Calculated properties

We ran r²SCAN+rVV10 on Al(NMe2)3 adsorbed on bare Ge(100), with buckled dimers (p(2×2)) (coverage 0.78 per nm², intact) and found that its shortest interfacial Al-Ge bond, adsorbate Al to substrate Ge is 2.45 angstrom, its shortest interfacial N-Ge bond, adsorbate N to substrate Ge is 2.06 angstrom, its largest adsorption-induced change in Al-N bond length is 0.247 angstrom and its largest adsorption-induced change in C-N bond length is 0.040 angstrom.